the gas-phase dissociative ionization e⁻ + IF3 → IF2 + F⁺ + 2 e⁻ by r2SCAN-D4//ωB97X-D3(BJ) (remark: not checked against measurements) → thermodynamic energy threshold E_thr at 0 K 20.50 eV
gas-phase dissociative electron attachment e⁻ + SeMe(iPr) → Se(iPr)⁻ + CH3 by CCSD(T)//ωB97X-D3(BJ) (remark: not checked against measurements) → thermodynamic energy threshold E_thr at 0 K 0.75 eV